Task: estimate the HSE06 on r2SCAN geometries result for a Ga atom (bonded to 4 O; 2.84 Å from the defect) at an O vacancy with two H 4.2 and 7.2 Å away (charge +2; as one H on metal and a hydroxyl; the missing O was bonded to 3 Ga; the metals nearest to the vacant site are Ga at 1.9 Å, Ga at 2.2 Å, Ga at 2.3 Å, Ga at 3.0 Å and Ga at 3.0 Å) in amorphous In-Ga oxide (In:Ga = 1:5) (remark: such values missed their lab check; a learned potential made the glass).
Answer: gallium-71 quadrupolar coupling C_Q -15.6 MHz